Calculated properties

r²SCAN gives the (110) surface of TiCoNiCu (P4mm) (8.4 Å film) a net magnetic moment μ of 0.17 μB/atom. r²SCAN predicts that Co<sub>2</sub>Pt<sub>3</sub>Cu (No. 123) has a net magnetic moment μ of 0.85 μB/atom. PBEsol+SOC predicts that Co<sub>3</sub>NiAg<sub>2</sub>Al<sub>6</sub> (No. 107) has a net magnetic moment μ of 0.08 μB/atom. PBEsol predicts that Mn2HfZr2S8 (C2/m) has a net magnetic moment μ of 0.74 μB/atom. EV93 predicts that Gd<sub>2</sub>O<sub>2</sub>Te (No. 139) has a net magnetic moment μ of 2.80 μB/atom. PBEsol gives the Ti<sub>4</sub>RuFe<sub>3</sub> (1 1 0) surface (No. 123) (d<sub>slab</sub> = 6.3 Å) a net magnetic moment μ of 0.16 μB/atom. SOGGA gives the Sc<sub>5</sub>TiIn<sub>6</sub> (0 0 1) surface (No. 71) (d<sub>slab</sub> = 6.6 Å) a net magnetic moment μ of 0.18 μB/atom. PBEsol gives CrPd<sub>3</sub>Au (No. 15) (remark: not the ground state) a net magnetic moment μ of 0.67 μB/atom.